First-principles data

Crystal & Space group & Case & Theory & Remark & Electron affinity [eV] & experimental value \\
\hline
SrCa2N2(11-20) slab & P-3m1, no. 164 & 11.8 Å thick film & DFT (LDA) & - & 2.35 & - \\
HfZrSe2Te2 & Pm & sheet, 4 layers & r2SCAN+D3(BJ) & doubtful & 5.02 & - \\
MgZnO2(010) slab & Pmc21, no. 26 & 16.8 Å thick film & WC & - & 3.39 & - \\
CsLiCu2Br4 & I222 & (010) surface, 12.5 Å film & DFT (r2SCAN) & - & 2.59 & - \\
CdSiSb2(110) slab & I-42d, no. 122 & 4.5 Å thick film & TASK & - & 4.21 & - \\
Hg2STe(110) slab & I-42d, no. 122 & 6.6 Å thick film & PBEsol+D3(BJ) & - & 4.34 & - \\
delafossite copper aluminum oxide(11-20) slab & R-3m, no. 166 & 5.7 Å thick film & DFT (r2SCAN) & - & 2.84 & - \\
Pt3Se4Te2 & - & sheet & DFT-PBEsol & doubtful & 3.97 & - \\
Mg2CdZnO4(100) slab & I-42m, no. 121 & 9.4 Å thick film & hybrid DFT (HSE06) & - & 5.95 & - \\
silver metaborate(110) slab & I-42d, no. 122 & 8.2 Å thick film & DFT-PBEsol & - & 4.39 & - \\
TbAgTe2(100) slab & P-421m, no. 113 & 13.9 Å thick film & hybrid DFT (HSE06) & not the ground state & 4.46 & - \\
In2Al3P3Sb2(11-20) slab & R3m, no. 160 & 8.3 Å thick film & DFT (r2SCAN) & - & 4.01 & - \\
sodium tetraiodoaluminate(100) slab & I-4, no. 82 & 14.3 Å thick film & HISS+SOC & - & 2.28 & - \\
Y2CN2O2(11-20) slab & P-3m1, no. 164 & 7.4 Å thick film & hybrid DFT (HSE06) & - & 1.27 & - \\
Na5HCl4(11-20) slab & R-3m, no. 166 & 3.9 Å thick film & PBEsol+D3 & - & 1.17 & - \\
LiCaAs & - & (001) film, thickness ~8 Å, Cd replacing the outermost Ca atoms & HISS & - & 2.61 & - \\
K5LiSb2 & R-3m & (11-20) surface, 11.9 Å film & DFT (r2SCAN) & - & 2.17 & - \\
MnPd2O6 & P-31m, no. 162 & sheet, 2L & hybrid DFT (HSE06) & - & 6.18 & - \\
BiGaSe3 & P21/m & (001) surface, 20.0 Å film & DFT-PBEsol & - & 3.87 & - \\
In3Ga2PSb4(100) slab & Imm2, no. 44 & 8.8 Å thick film & WC & - & 3.88 & - \\
scandium niobate(010) slab & C2/c, no. 15 & 5.2 Å thick film & hybrid DFT (HSE06) & doubtful: the cells may differ in a second way, such as a distortion that only some of them made, so their differences needn't come from the stated change & 2.34 & - \\
zinc telluride(110) slab & - & 12.8 Å thick film & optB86b-vdW & - & 3.73 & ZnTe (F-43m): electron affinity = 3.5 eV (approximate value) \\
YSc2N3(100) slab & P4/nmm, no. 129 & 8.2 Å thick film & MS-PBEl & - & 2.58 & - \\
Ca2MnI6 & - & Ag_Mn center in a sheet, 1/4 substitution & hybrid DFT (HSE06) & doubtful: the cell's symmetry or starting geometry may have kept it from a lower structure & 6.42 & - \\